Calculated properties

At the r2SCAN+U level, Rh2O3(II)-type Fe2O3 (space group Pbcn) (at 600 K) shows a lattice thermal conductivity κL of an individual 100 nm crystallite along the a axis of 3.6 W/(m K), a phonon thermal conductivity in the b direction inside one 100 nm grain of 3.9 W/(m K) and a κL ∥ c (within one 100 nm grain) of 3.7 W/(m K).

At the r2SCAN+rVV10 level, Ba3Sb2 (space group P-3m1) (at 600 K) shows a lattice thermal conductivity κL of an individual 100 nm crystallite along the a axis of 0.53 W/(m K), a phonon thermal conductivity in the b direction inside one 100 nm grain of 0.53 W/(m K) and a κL ∥ c (within one 100 nm grain) of 0.46 W/(m K).

At the r2SCAN+rVV10 level, CsAu3Se2 (space group P-3m1) (at 300 K) shows a lattice thermal conductivity κL of an individual 100 nm crystallite along the a axis of 0.48 W/(m K), a phonon thermal conductivity in the b direction inside one 100 nm grain of 0.48 W/(m K) and a κL ∥ c (within one 100 nm grain) of 0.33 W/(m K).

At the r²SCAN level, Cu2Te2O5Br2 (space group P-4) (at 300 K) shows a lattice thermal conductivity κL of an individual 100 nm crystallite along the a axis of 0.57 W/(m K), a phonon thermal conductivity in the b direction inside one 100 nm grain of 0.57 W/(m K) and a κL ∥ c (within one 100 nm grain) of 0.92 W/(m K).